DFT results

According to MACE-MPA-0 (machine-learned potential), bcc elemental iron(001) surface (Im-3m, No. 229) (4.2 Å film) has a surface energy of 2.52 J/m2. Experimentally, Fe (Im-3m) has a mean surface energy of 2.1 J/m² (generally measured just below the melting point).
At the PBEsol level, W2Mo(010) surface (Cmmm, No. 65) (9.5 Å film) (remark: doubtful: it includes the strain energy of another functional's geometry) shows a surface energy of 3.94 J/m2.
According to PBE, VNiSi(110) surface (F-43m, No. 216) (3.8 Å film) (remark: doubtful: it includes the strain energy of another functional's geometry) has a surface energy of 2.12 J/m2.
According to PBE, the (100) surface of TiWO5 (Pmn21) (3.8 Å film) (remark: doubtful: it includes the strain energy of another functional's geometry) has a surface energy of 0.43 J/m2.
At the LDA level, the (11-20) surface of InAlAs2 (P3m1) (8.3 Å film) shows a surface energy of 0.65 J/m2.
According to MACE-MPA-0+D3(BJ) (machine-learned potential), the (110) surface of zinc-blende MgSe (F-43m) (8.4 Å film) has a surface energy of 0.64 J/m2.
At the PBEsol level, CaHfO2F2(11-20) surface (R3m, No. 160) (7.4 Å film) shows a surface energy of 0.90 J/m2.
According to PBEsol, PtIr(11-20) surface (R-3m, No. 166) (8.2 Å film) has a surface energy of 2.68 J/m2.
At the r2SCAN level, TaReS2Te2(110) surface (Imm2, No. 44) (5.1 Å film) (remark: doubtful: it includes the strain energy of another functional's geometry) shows a surface energy of 0.51 J/m2.
According to LDA, the (110) surface of tetragonal SiS2 (I-42d) (9.7 Å film) (remark: doubtful: it includes the strain energy of another functional's geometry) has a surface energy of 0.81 J/m2.
According to PBEsol, the (110) surface of CsTlClI (P4mm) (7.0 Å film) (remark: doubtful: it includes the strain energy of another functional's geometry) has a surface energy of 0.10 J/m2.
At the PBE level, theta-aluminum(III) oxide(001) surface (22.0 Å film) shows a surface energy of 1.41 J/m2. Measurements on Al2O3 (phase not stated) find a mean surface energy of 0.905 J/m² (face).